Within r2SCAN meta-GGA, Sn<sub>4</sub>Au<sub>2</sub>Pd (010) (No. 12) (10.4 Å film) is found to have a WF of 4.52 eV.
Sc<sub>2</sub>MgSe (11-20) (No. 166) (5.4 Å film) was studied in GGA-PBEsol, where its WF equals 3.23 eV.
Within GGA-PBEsol, a thin film exposing the (100) face of WTi<sub>2</sub>B<sub>2</sub> (about 9 Å thick (on the ordered crystal's own axes)) is found to have a WF of 3.92 eV.
Within GGA-PBEsol, Sn<sub>3</sub>Mg<sub>6</sub>Ba<sub>2</sub> (10-10) (No. 189) (7.6 Å film) is found to have a WF of 3.24 eV.
Within AM05, the (10-10) surface of WNi2 (P6/mmm) (7.0 Å film) is found to have a WF of 4.57 eV.
Within GGA-PBEsol, Pt<sub>4</sub>Ta<sub>3</sub> (110) (No. 139) (7.1 Å film) is found to have a WF of 4.83 eV.
Within r2SCAN+D3(BJ)-ATM, Ga<sub>6</sub>VTi<sub>5</sub> (001) (No. 71) (5.8 Å film) is found to have a WF of 4.16 eV.
Zn<sub>3</sub>NiPt (110) (No. 15) (8.2 Å film) was studied in DFT-LDA, where its WF equals 4.79 eV.